Computed values

Hf4BN3 in Pm-3m was studied in DFT (LDA), where its N(E) within ~0.2 eV of EF equals 0.284 states/eV per atom.

Sc3TaCo4 intermetallic in P4/mmm, #123 was studied in TPSS (remark: doubtful: it includes the strain energy of another functional's geometry), where its formation enthalpy equals -0.3 eV per atom.

Within BLYP, CaZrNb2O8 in I-4m2 (+1.5% shear strain between [110] and [001]) is found to have a theoretical Eg of 3.3 eV.

Within SOGGA11, WTaCSi in R3m, #160 is found to have a formation enthalpy of -0.2 eV per atom.

Within rVV10, C6F8O4 in P-1, #2 (at 6 gigapascals) (remark: without LO-TO splitting) is found to have a highest optical phonon frequency at Γ of 1760 cm^-1.

Cu2NiSn intermetallic in P4/mmm, #123 (-4.5% uniaxial deformation along [110], cell otherwise fixed) was studied in DFT (r2SCAN), where its lowest ω_opt(Γ) (< 0 if imaginary) equals 128.0 cm^-1.

the indium tin chromium chloride InSnCrCl6 in P3, #143 was studied in TASK, where its largest local spin magnetic moment μ_spin equals 2.958 Bohr magnetons.

Within mBEEF, InBiSe2Te in R-3m, #166 (remark: doubtful: it includes the strain energy of another functional's geometry) is found to have a formation enthalpy of -0.3 eV per atom.

Within MS0, SrAg2Sn3 intermetallic in P6/mmm, #191 is found to have a N(E) within ~0.2 eV of EF of 0.332 states/eV per atom.

Within PET-OMat-S (machine-learned potential), Ta4Cu5 intermetallic in I4/mmm, #139 is found to have a B0 of 154 GPa.

Within SevenNet-l3i5 (machine-learned potential), CoCu2 intermetallic in P21/m, #11 (remark: not the ground state) is found to have a formation enthalpy of 0.1 eV per atom.

Within DFT (LDA), Sb2Se2Te in R-3m (+2% uniaxial strain along [0001]) is found to have an E(ε) − E(0) of 1.294 meV/atom and a uniaxial tensile stress (negative in compression) of 0.787 GPa.

Y2AuZn in Fm-3m was studied in rev-vdW-DF2, where its volume equals 23 Å³/atom.

Co2CuIO6 in R3, #146 was studied in DFT (r2SCAN), where its crystal density equals 6.214 g cm⁻³, its mean distance to the closest neighbouring atom equals 1.947 Å, its lattice parameter along the a axis equals 5.257 Å, its unit-cell parameter c equals 13.54 Å and its ⟨d⟩ from the Co site to its 6 NNs equals 2.011 Å.

Ag2SrGeS2Se2 in P1, #1 (-3% biaxial (010) strain at constant perpendicular cell length) was studied in DFT (r2SCAN) (remark: doubtful: the result may have an error that comes from the set-up or the analysis), where its distance from sulfur to the furthest atom in its first coordination sphere equals 2.724 Å.

Within WC, body-centered cubic strontium (-0.75% biaxial strain parallel to (111)) is found to have a N(E) within ~0.2 eV of EF of 1.336 states/eV per atom and a mean carrier speed at the Fermi energy of 2.595 10⁵ m/s.